DFT results

According to B3LYP-D4/C-PCM, the second transition state of attack by aqueous HF with H<sub>3</sub>O⁺ on the SiCN model cluster Si(OH)<sub>3</sub>-NHSi(CH<sub>3</sub>)<sub>3</sub> (Si–N cleavage pathway) (3 further explicit waters, etchant at 1 mol/L, its parts already together, associative path; at this point: Si-N breaks) has a Si-N distance (bond to the leaving group) of 2.769 Å and a magnitude of the imaginary frequency of 87 cm-1. At the ωB97M-V/SMD//B3LYP-D4 level, the aqueous oxidation of the Si-Si bond of Si(OH)3-SiH2BH3⁻ (a cluster model of boron-doped silicon) by HO2⁻ (3 further explicit waters, etchant at 1 mol/L, multistep oxidation) (remark: this method missed its lab check; continuum solvation is poor at so high a charge) shows a gas-phase electronic part of the Gibbs energy barrier at 25 °C of 189.8 kJ/mol, a continuum solvation part of the Gibbs energy barrier at 25 °C of -210.3 kJ/mol, a zero-point part of the Gibbs energy barrier at 25 °C of 14.9 kJ/mol, a thermal enthalpy part of the Gibbs energy barrier at 25 °C of -3.6 kJ/mol and an entropic (-TΔS) part of the Gibbs energy barrier at 25 °C of 61.6 kJ/mol. At the DD-r²SCAN level, Au on Si's site next to N on Si's site in diamond cubic Si in Fd-3m (in its lowest form at each charge) (remark: the spin is unsure) shows a transition level above valence band (+1/0) of 0.17 eV, a pressure coefficient of the transition level's height above the valence band (+1/0) of 2 meV/GPa and a pressure coefficient of the transition level's depth below the conduction band (+1/0) of -19 meV/GPa. According to DFT (r2SCAN), Si migration by the vacancy mechanism in Nb4N3 in I4/mmm (on Nb's site, paired with a vacancy of Nb) (remark: this method missed its lab check) has an activation energy of diffusion at a fixed vacancy concentration of 3.02 eV. At the TASK on r²SCAN geometries level, heavily Hf-doped In<sub>2</sub>O<sub>3</sub> (Ia-3) with 1.56% substitution on the In sublattice (4.8×10²⁰ cm⁻³) (periodic supercell, dopant charge state q = 0, site next to 6 O, undoped r2SCAN cell parameters, site point group 2, SOC not included) (remark: not checked against measurements; another form is close in energy, and other methods may prefer it) shows a Fermi level above the conduction band edge of 0.747 eV. At the DFT (r2SCAN) level, the (110) surface plane of Si<sub>2</sub>N<sub>2</sub>O in Cmc2<sub>1</sub> (sinoite, lattice a > b > c, 18.7 Å thick slab, 1×1 relaxation cell, cleavage between atomic layers spaced 1.47 Å, both faces N-terminated, Si at a depth of 1.39 Å below the outermost atom) shows an outward displacement from the bulk site of 0.04 Å, a lateral displacement from the bulk site of 0.04 Å, a Bader charge of 3.15 e and a shortest Si-O distance of 1.656 Å. According to PBE0-D3(BJ) on r²SCAN+rVV10 geometries, one Ar atom in amorphous As2Se3 (at one cell's lowest site, centred 2.79 Å from the nearest atom of the undisturbed glass, closest contact Ar to Se 3.57 Å) (remark: not checked against measurements; a learned potential made the glass) has a solution energy (from the free gas, negative if bound) of -0.18 eV. According to DFT (r2SCAN), a Zn atom (bonded to 5 O; to 4 O without the defect; 2.74 Å from the defect) at interstitial H (charge +1; as a hydroxyl; nearest metals In at 2.5 Å, In at 2.6 Å, Zn at 2.6 Å, In at 2.7 Å and Zn at 2.7 Å) in amorphous In-Ga-Zn oxide (In:Ga:Zn = 5:1:3) (remark: such values missed their lab check; a learned potential made the glass) has a quadrupole coupling C_Q of ⁶⁷Zn of 24.1 MHz and a field-gradient asymmetry η of 0.35. According to HSE06 (relaxed in HSE06), an interstitial N2 molecule in amorphous In-Ga oxide (In:Ga = 1:1) (mean over sites beside voids) (remark: a learned potential made the glass; not checked against measurements; a lower hop is often missed; one hop doesn't show how mobile it is) has a lowest single-hop barrier (charge 0, N2 moves to another place) of 2.07 eV. According to B2GP-PLYP-D3(BJ)//ωB97X-D3(BJ), the gas-phase dissociative electron attachment e⁻ + Ru(vtms)(CO)3 → Ru(vtms)(CO)2⁻ + CO (vtms: vinyltrimethylsilane) (remark: not checked against measurements) has a thermochemical threshold energy at 0 K of -0.05 eV. At the HSE06 ΔSCF on r²SCAN+rVV10 geometries level, an N atom (bonded to 2 H and N, and to Hf of the surface; donating an H bond to F; one of 2 alike) of intact adsorbed N2H4 on (001) facet of monoclinic-phase HfO<sub>2</sub>, fluorinated to 7.6 bridging F per nm² (adsorption density 0.95 nm⁻²) (remark: its lab check passed, but had no case like this; one of several forms of this termination; the surface is metastable, as it has a lower form) shows a core-level N 1s binding energy (from the vacuum level of the adsorbate-free surface, calibrated to one measured line) of 407.21 eV. According to DFT (r2SCAN), a substitutional Fe impurity at the Ga site paired with a vacancy on the N sublattice in GaN (total spin moment of 4 μB in the +2 charge state and 5 μB in the +1 charge state) (remark: this method missed its lab check) has a transition level above valence band (+2/+1) of 0.15 eV and a transition level below conduction band (+2/+1) of 2.22 eV. At the DFT (r2SCAN) level, a Ga atom (bonded to 4 O; 3.63 Å from the defect) at an O vacancy holding one H (charge +1; as H on metal; the missing O was bonded to 1 In and 2 Ga; nearest metals Ga at 1.9 Å, In at 2.3 Å, Ga at 2.5 Å, Ga at 2.8 Å and Ga at 3.5 Å) in In-Ga-O in the amorphous phase (In:Ga at. ratio 1:2) (remark: such values missed their lab check; a learned potential made the glass) shows a quadrupole coupling C_Q of ⁷¹Ga of -16.9 MHz and a field-gradient asymmetry η of 0.63. At the DFT (LDA) level, (La, W)-codoped t-ZrO<sub>2</sub> (P42/nmc) with dopants on 12.5% and 6.25% of cation sites, respectively (fully relaxed, single Zr<sub>26</sub>La<sub>4</sub>W<sub>2</sub>O<sub>64</sub> SQS) (remark: not checked against measurements; the tetragonal cell is distorted, and is tetragonal only on average) shows a shortest edge of the pseudocubic cell of 5.092 Å, a middle edge of the pseudocubic cell of 5.136 Å and a longest edge of the pseudocubic cell of 5.182 Å. At the DFT (r2SCAN) level, ferroelectric Pca21-phase HfO<sub>2</sub> with uncompensated V_O (3.12% of O sites) (biaxially strained (+2%) (001) film, Hf<sub>32</sub>O<sub>62</sub> cell, single-domain reversal with O anions crossing the cation planes, through the Pbcm structure) (remark: the same calculation in r2SCAN+rVV10 missed its lab check; real films switch at far lower fields) shows an intrinsic coercive field from the path's steepest slope (forward) of 16.3 MV/cm and an intrinsic coercive field from the path's steepest slope (backward) of 16.3 MV/cm. At the DFT (r2SCAN) level, a substitutional In impurity at the C site in TaC in Fm-3m shows a Bader charge of In of -0.58 e, a magnetic moment of In of 0 μB, a relaxation volume of 18.1 Å³, a shortest In-Ta distance of 2.51 Å and a shortest In-C distance of 3.16 Å. At the DFT (r2SCAN) level, an In atom (bonded to 5 O at 2.05 to 2.20 Å) in In-Zn-O in the amorphous phase (In:Zn at. ratio 5:1) (defect-free, melt-quenched sample 5) (remark: such values missed their lab check, which had only other elements; a learned potential made the glass) shows a quadrupole coupling C_Q of ¹¹⁵In of 336 MHz and a field-gradient asymmetry η of 0.37. According to LAK with a full core hole on r²SCAN geometries, an O atom (neighbours Ga at 1.85 Å (which has 4 O), Ga at 1.90 Å (5 O), In at 2.10 Å (6 O); 2.37 Å from the defect) at an O vacancy (charge +2; the missing O was bonded to 1 In and 2 Ga; nearest metals In at 2.3 Å, Ga at 2.5 Å, Ga at 2.9 Å, Ga at 3.1 Å and Ga at 3.3 Å) in In-Ga-O in the amorphous phase (In:Ga at. ratio 1:5) (remark: such values missed their lab check; a learned potential made the glass; includes a lasting rearrangement of the glass) has a shift of the onset of the O K-edge absorption (relative to the same atom without the defect) of -0.94 eV and a shift of the centroid of the O K-edge absorption (relative to the same atom without the defect) of 0.24 eV. At the r²SCAN + one-dimensional multiphonon theory with HSE06 coupling level, a substitutional Ti impurity at the In site paired with a vacancy on the In sublattice in bixbyite In<sub>2</sub>O<sub>3</sub> (at In sites with 6 O neighbors (average 2.18 Å) and 6 O neighbors (average 2.19 Å), spin moment 1 μB in the +1 charge state and 0 μB in the 0 charge state) (remark: one charge is never the lowest (negative U); a lower electronic state was found; other routes probably dominate; such values missed their lab check badly, and real capture can be far faster) shows a direct multiphonon capture cross-section at 300 K (electron capture at charge +1) of 4.6e-18 cm². According to r²SCAN+rVV10, the nonpolar orthorhombic Pbcn polymorph of HfO<sub>2</sub> at cation fractions of 6.25% Sc and 3.12% Mo (fully relaxed, single Hf<sub>29</sub>Sc<sub>2</sub>MoO<sub>64</sub> SQS) has an effective coordination number of O of 2.9 and a mean bond length of O of 2.069 Å. According to DFT (r2SCAN), layered hexagonal phase of Al<sub>0.75</sub>Sc<sub>0.25</sub>N with hafnium on 6.25% of the cation sites and a compensating cation-vacancy concentration of 2.08% of those sites, constrained to stay flat (-2% biaxial strain relative to the wurtzite phase's (0001) plane, one Al<sub>32</sub>Sc<sub>12</sub>Hf<sub>3</sub>N<sub>48</sub> SQS cell) (remark: not checked against measurements) has a lattice constant a of 3.211 Å and a lattice constant c of 4.639 Å. According to LAK on r²SCAN geometries, a Ga atom (neighbours O at 1.84, 1.89, 1.94, 2.04 and 2.04 Å; nearest metal Zn at 2.83 Å; 4.02 Å from the defect) at an O vacancy with one H 2.0 Å away (charge 0; as H on metal; the missing O was bonded to 2 Ga and 1 Zn; the metals nearest to the vacant site are Ga at 1.6 Å, Zn at 2.1 Å, Ga at 2.3 Å, Ga at 3.1 Å and Zn at 3.1 Å) in amorphous indium gallium zinc oxide with an atomic ratio of In:Ga:Zn = 1:2:1 (remark: not checked against measurements; a learned potential made the glass; the isotropic part lacks core polarization; this form is never the stable one in HSE06) has an isotropic ⁶⁹Ga hyperfine coupling of 23.5 MHz, a principal ⁶⁹Ga hyperfine value (smallest in size) of 21.0 MHz, a principal ⁶⁹Ga hyperfine value (middle in size) of 21.6 MHz and a principal ⁶⁹Ga hyperfine value (largest in size) of 27.8 MHz. According to LAK on r²SCAN geometries, a Ga atom (bonded to 4 O; 3.45 Å from the defect) at interstitial H (charge +1; as a hydroxyl; nearest metals Ga at 2.4 Å, Ga at 2.4 Å, Ga at 2.5 Å, Ga at 2.5 Å and Ga at 2.6 Å) in Ga<sub>2</sub>O<sub>3</sub> in the amorphous phase (remark: such values missed their lab check; a learned potential made the glass; the sign means little, as η is near 1) has a quadrupole coupling C_Q of ⁷¹Ga of 18.8 MHz. According to r²SCAN ΔSCF on r²SCAN+rVV10 geometries, a Cl atom (in Cl2Mo; bonded to Mo, and to Co of the surface; one of 2 alike) of the adsorbed product of the step MoCl3* → MoCl2* + Cl* (earlier: MoCl5 dissociates at its bond to Cl, then the fragment gives Cl to the face) on bare Co(0001) slab (adsorption density 1.19 nm⁻²) (remark: not checked against measurements; the product may have lower forms) has a core-level Cl 2p3/2 binding-energy shift (relative to Cl bonded to H in gaseous HCl, after adding the adsorbate-free surface's work function) of -3.78 eV, an initial-state part of the Cl 2p3/2 shift (relative to Cl bonded to H in gaseous HCl, after adding the adsorbate-free surface's work function) of 0.45 eV and a final-state (screening) part of the Cl 2p3/2 shift (relative to Cl bonded to H in gaseous HCl, after adding the adsorbate-free surface's work function) of -4.23 eV.